DFT results

BPSG dielectric containing three boron and two phosphorus atoms per 14 silicon atoms (represented by Si28B6P4O75), reaction B-O + H2 → B-H + H-O of one molecule with one B-O bond, at one 1.35 Å bond picked for a low transition state, with the attacked B bonded to 3 O, and the leaving O to 1 B and 1 Si at an angle of 134° to the bond, with the molecule beside it, before it reacts by r2SCAN+rVV10 (remark: the glass is a bond-switching model) => distance from the attacked B to the leaving O 1.35 Å, distance from the attacked B to the molecule's attacking H 2.64 Å, distance from the molecule's attacking H to the transferred H 0.75 Å, distance from the leaving O to the transferred H 3.10 Å